First-principles data

Chromium at the hafnium position (Cr_Hf) in monoclinic HfO2 (charge -2, spin 2, about C1 symmetry, nucleus: O with 3 Hf at 2.06 to 2.15 Å, 2.71 Å from the atom with the most spin) was studied in r2SCAN on HSE06 geometries, where its net spin on the atom (in its Voronoi cell) equals 0.025 electrons. Within DD-PBE0 on HSE06 geometries, aluminum at the indium position (Al_In) in cubic In2O3 (charge +1, spin 1/2, on the In site with 6 O at a mean 2.19 Å, about C2 symmetry, nucleus: Al with 6 O at 1.93 to 2.00 Å, part of the defect, 1.93 Å from the atom with the most spin) is found to have a net spin on the atom (in its Voronoi cell) of -0.012 electrons. Within DD-PBE0 on HSE06 geometries, P on Si's site in beta-Si3N4 [P63/m] (charge 0, spin 1/2, about C1 symmetry, nucleus: P with 4 N at 1.67 to 1.81 Å, part of the defect and with the most spin) (remark: this charge is never the stable one) is found to have a net spin on the atom (in its Voronoi cell) of 0.381 electrons. Within PBEsol on HSE06 geometries, a vacancy of O in hexagonal La2O3 [P-3m1] (charge -1, spin 1/2, on the O site with 6 La at a mean 2.73 Å, about C3v symmetry, nucleus: La with 6 O at 2.34 to 2.73 Å, 6.13 Å from the atom with the most spin, mean of 3 alike) (remark: this charge is never the stable one; the defect's images may have set the spin's place) is found to have a net spin on the atom (in its Voronoi cell) of -0.002 electrons. A carbon–chromium defect pair (C_Si–Cr_i) in diamond cubic Si (charge 0, spin 2, about Cs symmetry, nucleus: Si with 3 Si at 2.31 to 2.36 Å and 1 Cr at 2.39 Å, 2.39 Å from the atom with the most spin) was studied in DD-PBE0 on HSE06 geometries, where its net spin on the atom (in its Voronoi cell) equals -0.061 electrons. A vacancy–hydrogen defect pair (V_Si–H_i) in 4H-SiC (4H polytype, charge 0, spin 3/2, on the hexagonal site of Si, about C3v symmetry, nucleus: C with 3 Si at 1.84 to 1.85 Å, with the most spin, mean of 3 alike) was studied in r2SCAN on HSE06 geometries (remark: a state with opposed spins is lower; not HSE06's ground state), where its net spin on the atom (in its Voronoi cell) equals 0.730 electrons. Fe on Sn's site in rutile SnO2 [P42/mnm] (charge -1, spin 5/2, about D2h symmetry, nucleus: Sn with 6 O at 2.03 to 2.08 Å, 3.69 Å from the atom with the most spin, mean of 8 alike) was studied in HSE, where its net spin on the atom (in its Voronoi cell) equals 0.003 electrons, its net s spin on the atom (in its PAW sphere) equals 0.001 electrons, its net p spin on the atom (in its PAW sphere) equals 0.002 electrons, its net d spin on the atom (in its PAW sphere) equals 0.002 electrons and its net f spin on the atom (in its PAW sphere) equals 0.001 electrons. A zirconium vacancy (V_Zr) in zircon-type ZrSiO4 (charge -3, spin 1/2, about Cs symmetry, nucleus: Si with 4 O at 1.60 to 1.69 Å, 1.69 Å from the atom with the most spin) was studied in HSE (remark: this charge is never the stable one; the state is in doubt), where its net spin on the atom (in its Voronoi cell) equals -0.005 electrons, its net s spin on the atom (in its PAW sphere) equals -0.004 electrons, its net p spin on the atom (in its PAW sphere) equals -0.009 electrons and its net d spin on the atom (in its PAW sphere) equals 0.002 electrons.